Simulation summary

Crystal  System  Theory  Remark  Result
V_O + 2 F near the amorphous SiO2/amorphous InGaZnO4 interface, model 2  d_int = 6.6 Å (in a-InGaZnO4, from interface #1)  HISS  one site in one model; not checked against measurements  total detachment energy of 2 F to free atoms at unchanged charge state 0 10.33 eV; Eb relative to 2 free F atoms (positive if bound), EF at the CBM of a-InGaZnO4 10.33 eV
an O vacancy with added 2 F near the interface of amorphous Al2O3 on amorphous InGaZnO4  1.4 Å into the amorphous Al2O3 from interface 2  HSE06  one site in one model; a nearby site is lower; a lower state of another sort isn't counted; a lower structure may be missing; not checked against measurements  total energy gain from adding 2 free F atoms, with the Fermi level at the top of the valence band of amorphous InGaZnO4 4.22 eV; total energy gain from adding 2 free F atoms, with the Fermi level in the middle of the gap of amorphous InGaZnO4 6.84 eV; Eb relative to 2 free F atoms (positive if bound), EF at the CBM of a-InGaZnO4 9.46 eV
an O vacancy with added 2 F near the interface of amorphous Al2O3 on amorphous InGaZn4O7  0.2 Å into the amorphous InGaZn4O7 from interface 2  HISS  one site in one model; not checked against measurements  total detachment energy of 2 F to free atoms at unchanged charge state 0 10.05 eV; Eb relative to 2 free F atoms (positive if bound), EF at the CBM of a-InGaZn4O7 10.05 eV
near-interface O vacancy with 2 incorporated F atoms in an amorphous Al2O3/bixbyite In2O3(001) stack  in bixbyite In2O3, 2.4 Å from interface 1  r²SCAN  one site in one model; not checked against measurements  total detachment energy of 2 F to free atoms at unchanged charge state 0 9.78 eV; binding energy (positive if bound) relative to 2 free F atoms (Fermi level at the VBM of bixbyite In2O3) 5.85 eV; binding energy (positive if bound) relative to 2 free F atoms (Fermi level at mid-gap of bixbyite In2O3) 7.51 eV; binding energy (positive if bound) relative to 2 free F atoms (Fermi level at the CBM of bixbyite In2O3) 9.18 eV